With r2SCAN+rVV10, we obtain for Ni substituting for Au in HfZr2PtAu2Al3 in Amm2 (1 in 8) a density of states within about 0.4 eV of the Fermi level of 0.398 states/eV per atom.